{"formula": "titanium disilicide (TiSi₂)", "sg": "Cmcm, orthorhombic", "case": "vacancy-mediated K diffusion, on Si's site, paired with a vacancy of Si, axes a < c < b, rich limits set by the pure elements or spontaneous vacancies, ignoring other compounds", "xc": "optB86b-vdW on r2SCAN geometries", "remark": "the same calculation in r2SCAN missed its lab check; diffusion in real samples may be far faster", "activation energy of diffusion with equilibrium vacancies (Ti-rich) [eV]": 0.29, "activation energy of diffusion with equilibrium vacancies (Si-rich) [eV]": 1.14}
{"formula": "gaseous AlMe2(tBu)", "case": "name: (tert-butyl)dimethylaluminium", "xc": "binary-encounter-Bethe (BEB) theory on Hartree-Fock orbitals with an ωB97M-V threshold", "remark": "this method missed its lab check", "peak total electron-impact ionization cross section [Å²]": 20.0}
{"formula": "amorphous In-Ga-Zn-O (In:Ga:Zn = 2:3:1)", "case": "Ga atom (bonded to 5 O; 2.97 Å from the defect) at an O vacancy with one H 6.0 Å away (charge -1; as H on metal; the missing O was bonded to 1 In and 2 Ga; the metals nearest to the vacant site are In at 2.0 Å, Zn at 2.3 Å, Ga at 2.5 Å, Ga at 3.0 Å and In at 3.1 Å)", "xc": "LAK on r2SCAN geometries", "remark": "such values missed their lab check; a learned potential made the glass; it may ionize in a larger cell; metals trap two of the electrons, and in HSE06 such forms are almost never as stable as charge +1", "quadrupole coupling C_Q of ⁷¹Ga [MHz]": 11.2}
{"formula": "SiO₂ on polar Al₀.₂₅Ga₀.₇₅N surfaces", "case": "N atom (bonded to 1 Si at 1.74 Å, 1 Al at 2.00 Å and 2 Ga at 2.02 to 2.05 Å; bonded to the added Si; 1.3 Å into the Al0.25Ga0.75N from the interface at the metal face (0001) of Al0.25Ga0.75N) at a Ga dangling bond (backed by three N) with Si in place of the Ga (charge +2; 1.6 Å into the Al0.25Ga0.75N from the interface at the metal face (0001) of Al0.25Ga0.75N) in a stack", "xc": "PBEsol ΔSCF on HSE06 geometries", "remark": "atoms' shifts narrowly missed their lab check; one small model of the interface", "core-level N 1s binding-energy shift (relative to the same atom without the defect) [eV]": 1.51, "initial-state part of the N 1s shift (relative to the same atom without the defect) [eV]": 1.46, "final-state (screening) part of the N 1s shift (relative to the same atom without the defect) [eV]": 0.05}
{"formula": "C-type yttrium oxide", "case": "vanadium hopping between interstitial positions, path: the lowest for long-range travel, charge +2", "xc": "DFT-PBEsol", "remark": "the supercell may bias an open shell's anisotropy; not checked against measurements", "lowest principal value of the saddle's elastic dipole less the ground state's orientation average (positive if it expands the crystal) [eV]": -4.5, "middle principal value of the saddle's elastic dipole less the ground state's orientation average (positive if it expands the crystal) [eV]": 5.9, "highest principal value of the saddle's elastic dipole less the ground state's orientation average (positive if it expands the crystal) [eV]": 9.8}
{"formula": "gas-phase adduct of YCl₃ with HI preceding protonolysis to YCl₂I and HCl", "case": "singlet", "xc": "ωB97M-V//ωB97X-D3(BJ)", "remark": "not checked against measurements", "enthalpy at 298 K relative to the separated reactants [kJ/mol]": -52.2}
{"formula": "gas-phase allyl/chloride exchange between (C5H5)Ni(C3H5) and BCl₃, forming (C5H5)NiCl and BCl₂CH₂CHCH₂", "xc": "transition-state theory with Eckart tunneling on ωB97M-V//ωB97X-D3(BJ)", "remark": "not checked against measurements; spin-contaminated; needs a change of spin, so may be far slower", "log10 of the rate constant in cm³ molecule⁻¹ s⁻¹ (100 °C, singlet path, high-pressure limit)": -20.0, "log10 of the rate constant in cm³ molecule⁻¹ s⁻¹ (200 °C, singlet path, high-pressure limit)": -18.9, "log10 of the rate constant in cm³ molecule⁻¹ s⁻¹ (300 °C, singlet path, high-pressure limit)": -18.3, "log10 of the rate constant in cm³ molecule⁻¹ s⁻¹ (400 °C, singlet path, high-pressure limit)": -17.7}
{"formula": "germanium (Ge)", "case": "(V_Ge–C_Ge) defect complex, at the measured lattice, charge -2, spin 1, about Cs symmetry, nucleus: Ge with 4 Ge at 2.44 to 2.48 Å, 3.55 Å from the atom with the most spin", "xc": "DD-PBE0 on HSE06 geometries", "remark": "the isotropic part lacks core polarization", "isotropic ⁷³Ge hyperfine coupling a [MHz]": -4.71, "axial ⁷³Ge hyperfine coupling b (A∥ = a + 2b) [MHz]": -1.13}
{"formula": "amorphous In-Ga-Zn-O (In:Ga:Zn = 3:2:1)", "case": "O atom (of a hydroxyl; neighbours Ga at 1.87 Å (which has 4 O), In at 2.07 Å (6 O); H at 1.019 Å; 1.02 Å from the defect) at interstitial H (charge +1; as a hydroxyl; nearest metals Ga at 2.4 Å, In at 2.6 Å, In at 2.9 Å, In at 2.9 Å and In at 3.1 Å)", "xc": "LAK with a full core hole on r2SCAN geometries", "remark": "such values missed their lab check; a learned potential made the glass; includes a lasting rearrangement of the glass", "shift of the onset of the O K-edge absorption (relative to the same atom without the defect) [eV]": 1.73, "shift of the centroid of the O K-edge absorption (relative to the same atom without the defect) [eV]": 1.58}
{"formula": "the third transition state in the aqueous cleavage of the Si-O bond of Si(OSiH3)2F-OSiH3 (a cluster model of SiO2) by water (helped by F⁻)", "case": "3 further explicit waters, etchant at 1 mol/L, associative path; at this point: 2 H transfers", "xc": "B3LYP-D4/C-PCM", "Si-O distance (bond to the leaving group) [Å]": 1.660, "magnitude of the imaginary frequency [cm-1]": 532}
{"formula": "a shorted capacitor of wurtzite Al0.67Sc0.33N (0001) between W(110) electrodes", "case": "8 cation planes thick, ordered alloy with zigzag chains of the rarer cation, bcc W strained to fit the film, abrupt single-domain model, with 1 N added for each outermost cation at its top interface, polarized away from the top interface", "xc": "LDA on r2SCAN+rVV10 geometries", "remark": "not checked against measurements; an electrode reconstructed", "shift of the top interface's electron barrier from the stoichiometric interface's [eV]": 1.24}
{"formula": "surface step HCOOH* + F* → HCOO* + HF* on the (100) face of iridium", "xc": "rev-vdW-DF2", "remark": "this method missed its lab check; a lower minimum lies just before the saddle; the top lies below the separated reactants or products", "activation barrier from the separately adsorbed reactants [eV]": -0.09}
{"formula": "the aqueous cleavage of the Sn-O bond of Sn(OH)-OSnOH (a cluster model of SnO) by acid hydrolysis with H3O⁺", "case": "3 further explicit waters, etchant at 1 mol/L, hydrolysis", "xc": "ωB97M-V/SMD//B3LYP-D4", "remark": "this method missed its lab check; no saddle was found, so a constrained structure stands in for it; includes the metal's uptake of water; the metal may hold too few waters; forms with a further bridge, which can be much lower, were left out", "Gibbs energy of the transition state relative to the separated reactants (Sn-O forms and Sn-O breaks, 25 °C) [kJ/mol]": -71.4}
{"formula": "RuTi", "sg": "Pm3̄m, cubic", "case": "vacancy-mediated Y diffusion, on Ti's site, paired with a vacancy of Ti", "xc": "PBEsol on r2SCAN geometries", "remark": "not checked against measurements; an upper bound; activation energies built on it missed their lab check", "migration barrier (in all three dimensions) [eV]": 2.64, "top of the highest hop in which the guest moves (above the lowest guest-vacancy pair) [eV]": 1.71}
{"formula": "bare Al(111) surface", "case": "Cl atom (bonded to Al of the surface) of reacted Si2Cl6 (split into Cl5Si2 (on Al) and Cl (on Al)), coverage 0.91 per nm²", "xc": "r2SCAN ΔSCF on r2SCAN+rVV10 geometries", "remark": "its lab check passed, but had no case like this; other products may be lower", "core-level Cl 2p3/2 binding energy (from the Fermi level, calibrated to one measured line) [eV]": 198.17}
{"formula": "4H-silicon carbide", "case": "Moᵢ, 4H polytype, charge +1, spin 1/2, about C3v symmetry, nucleus: C with 4 Si at 1.88 Å, 5.08 Å from the atom with the most spin, mean of 3 alike", "xc": "DD-PBE0 on HSE06 geometries", "isotropic ¹³C hyperfine coupling a [MHz]": 4.84, "axial ¹³C hyperfine coupling b (A∥ = a + 2b) [MHz]": 0.64, "net spin on the atom (in its Voronoi cell) [electrons]": 0.005}
{"formula": "bilayer In₂S₃ in the α-In₂Se₃ structure, fourfold sides facing inward, on the sliding path from AcBbA BcCaB to AcBbA CaAbC stacking", "case": "at +2% biaxial strain, sites lettered from the bottom, anions in capitals", "xc": "rev-vdW-DF2", "remark": "not checked against measurements; a layer's own planes slip at some shifts, so it may keep its form only by symmetry", "lattice constant (fixed at the lone layer's with this strain) [Å]": 3.968, "change in the electrostatic potential step (vacuum above minus below) [mV]": -59.2, "switchable 2D polarization (half the magnitude of the change in the vertical dipole per area) [pC/m]": 0.262, "peak interlayer shear stress [MPa]": 378}
{"formula": "baddeleyite-type hafnium oxide", "case": "H_O, threefold O site, charge +1", "xc": "HSE06 (partly with r2SCAN force constants) + T-matrix", "remark": "not checked against measurements; the defect's scattering is probably a little low; a charged defect's resonance can depend on the cell's size; the host's anharmonic force constants fit less well than usual", "lowest resonant phonon-scattering frequency (sharp or broad, from the scattering phase shifts) [THz]": 8.2}
{"formula": "amorphous In-Ga mixed oxide with a molar In-to-Ga ratio of 1:5", "case": "O atom (neighbours Ga at 1.78 Å (which has 4 O), Ga at 1.79 Å (4 O); 3.26 Å from the defect) at an O vacancy (charge 0; the missing O was bonded to 1 In and 2 Ga; nearest metals Ga at 1.4 Å, In at 2.0 Å, Ga at 2.7 Å, Ga at 2.9 Å and Ga at 3.3 Å)", "xc": "DFT (r2SCAN)", "remark": "such values missed their lab check; a learned potential made the glass", "quadrupole coupling C_Q of ¹⁷O [MHz]": 5.28, "field-gradient asymmetry η": 0.68}
{"formula": "the reaction CH3CH(CH3)OH* → CH3C(CH3)OH* + H* on Mo(110) precovered with 2.3 (Cp) per nm²", "case": "1.75 nm² cell", "xc": "harmonic transition-state theory on rev-vdW-DF2", "remark": "this method missed its lab check on clean surfaces' barriers; may be too fast, as any rise to the separated fragments isn't counted", "log10 of the forward rate constant in s⁻¹ (200 °C)": 4.2, "log10 of the forward rate constant in s⁻¹ (300 °C)": 5.6, "log10 of the forward rate constant in s⁻¹ (400 °C)": 6.7}
{"formula": "coherently strained Si₀.₅Ge₀.₅ on (001) silicon", "case": "Si atom (bonded to 4 Si at 2.35 to 2.63 Å; 2.1 Å from the defect's centre; 1.0 Å into the Si0.5Ge0.5 from the interface) at a Si vacancy (charge -2; 2.1 Å into the Si0.5Ge0.5 from the interface) in a stack", "xc": "PBEsol ΔSCF on HSE06 geometries", "remark": "atoms' shifts narrowly missed their lab check; one small model of the interface; the frozen core made Si's shifts 12% too large in test molecules", "core-level Si 2p binding-energy shift (relative to the mean line inside the Si0.5Ge0.5 without the defect) [eV]": -0.66, "initial-state part of the Si 2p shift (relative to the mean line inside the Si0.5Ge0.5 without the defect) [eV]": -0.51, "final-state (screening) part of the Si 2p shift (relative to the mean line inside the Si0.5Ge0.5 without the defect) [eV]": -0.15}
{"formula": "gas-phase formation of InH₂Cl and SiH₃Cl from InHCl₂ and SiH₄ via ligand exchange", "xc": "ωB97M-V//ωB97X-D3(BJ)", "remark": "not checked against measurements", "reaction enthalpy at 298 K [kJ/mol]": 18.9, "Gibbs energy of reaction at 100 °C and 1 bar [kJ/mol]": 15.0, "Gibbs energy of reaction at 200 °C and 1 bar [kJ/mol]": 13.7, "Gibbs energy of reaction at 300 °C and 1 bar [kJ/mol]": 12.4, "Gibbs energy of reaction at 400 °C and 1 bar [kJ/mol]": 11.1}
{"formula": "sulfur vacancy with an added hydrogen atom near the interface of amorphous HfO₂ deposited on monolayer MoS₂", "case": "1.5 Å into the monolayer MoS2 from interface 1", "xc": "HSE06+D3(BJ)", "remark": "one site in one model; not checked against measurements", "binding energy (positive if bound) relative to a free H atom (charge -2 before and after) [eV]": 2.53}
{"formula": "a free-standing (111) film of 2 cation layers cut from polar orthorhombic (Pca21) Hf0.5Zr0.5O2", "case": "polar axis c, Hf and Zr in alternate planes, with 4 H2O taken up on each face and 1 × (H⁺ taken off on the positive face and H⁺ added on the negative face) per 45 Å² cell", "xc": "HSE06 on r2SCAN+rVV10 geometries", "remark": "not checked against measurements; some molecules are loosely bound and turn easily; sensitive to the arrangement of H; the k-mesh can miss a band edge", "electron affinity (from the bulk band edge, polarization's negative face) [eV]": 0.44}
{"formula": "reaction Si2H6* → SiH3SiH2* + H* on Si-terminated PtSi(011) (axes b < a < c) precovered with 3.8 CH3 per nm²", "case": "1.58 nm² cell", "xc": "harmonic transition-state theory on r2SCAN+rVV10//rev-vdW-DF2", "remark": "the same calculation in rev-vdW-DF2 missed its lab check on clean surfaces' barriers; any barrier to entering the layer is left out", "log10 of the reaction probability per collision from the gas (300 °C, if the layer doesn't block it)": -1.1}
{"formula": "an O vacancy near the interface of amorphous Al2O3 on monolayer MoS2", "case": "2.1 Å into the amorphous Al2O3 from interface 1, total charge 0, reaction: the O vacancy + H2 → 2 H on its cations", "xc": "RPBE + transition-state theory with a kT/h prefactor", "remark": "one path at one site in one model; may include a change elsewhere in the stack; not checked against measurements", "log10 of the zero-point-corrected forward rate per second (at 125 °C)": 6.3, "log10 of the zero-point-corrected forward rate per second (at 400 °C)": 9.2, "log10 of the zero-point-corrected reverse rate per second (at 125 °C)": -2.4, "log10 of the zero-point-corrected reverse rate per second (at 400 °C)": 4.1}
{"formula": "Cu(CH3N(CH3)CH2C(CH3)O)(dmap) adsorbed on Al/Cu-terminated θ-CuAl2(101)", "case": "dmap: 1-dimethylamino-2-propoxide", "xc": "r2SCAN+rVV10//rev-vdW-DF2", "remark": "the same calculation in rev-vdW-DF2 missed its lab check; a bond is so stretched that an adsorbate may be little more than its pieces", "formation energy (against Cu(s), CH4(g), H2O(g), NH3(g) and H2(g)) [eV]": 8.32}
{"formula": "bare Ta(110) surface", "case": "surface Ta atom (bonded to 10 Ta, and to Cl and Al of the adsorbate; level with the adsorbate-free surface's top heavy atom) beside reacted AlMe2Cl (split into C2H5Al (on Ta), H (on Ta) and Cl (on Ta)), coverage 0.81 per nm²", "xc": "r2SCAN ΔSCF on r2SCAN+rVV10 geometries", "remark": "its lab check passed, but had no case like this; other products may be lower", "core-level Ta 4f7/2 binding energy (from the Fermi level, calibrated to one measured line) [eV]": 21.99, "core-level Ta 4f7/2 binding-energy shift (relative to the substrate's own line) [eV]": 0.42, "initial-state part of the Ta 4f7/2 shift (relative to the substrate's own line) [eV]": 0.51, "final-state (screening) part of the Ta 4f7/2 shift (relative to the substrate's own line) [eV]": -0.09}
{"formula": "an N vacancy near the interface of Si3N4 on GaN(1-100)", "case": "1.3 Å into the amorphous Si3N4 from interface 2, at a site bonded to 3 Si, Fermi level at the VBM of GaN, against N2 molecules", "xc": "HISS", "remark": "one site in one model; the defect moves or rebonds away from this site; not converged with the cell's size; not checked against measurements", "formation energy (charge +3) [eV]": -5.31, "formation energy (charge +2) [eV]": -2.99}
{"formula": "an In vacancy near the interface of pseudomorphic In0.5Ga0.5As on InP(001)", "case": "2.2 Å into the In0.5Ga0.5As from interface 1, at a site bonded to 4 As", "xc": "hybrid DFT (HSE06)", "remark": "one site in one model", "net spin moment (charge state -3) [μB]": 0.00, "shortest distance across the vacancy, As-As (charge state -3) [Å]": 3.53}
{"formula": "amorphous Ga-Zn mixed oxide with a molar Ga-to-Zn ratio of 1:1", "case": "O atom (bonded to 3 Ga at 1.87 to 1.92 Å), defect-free, quenched sample 3", "xc": "LAK on r2SCAN geometries", "remark": "such values missed their lab check; a learned potential made the glass", "quadrupole coupling C_Q of ¹⁷O [MHz]": 5.61}
{"formula": "Mn-on-Co substitutional defect at the Σ9 (221)/[11̄0] symmetric tilt GB in CoSi₂ (fluorite structure)", "case": "substituting on the most open Co site, one solute atom per 1.27 nm²", "xc": "DFT (r2SCAN)", "remark": "not checked against measurements; a lower, rearranged form isn't counted", "segregation energy from a substitutional site in bulk CoSi2 (negative if bound) [eV]": -0.58}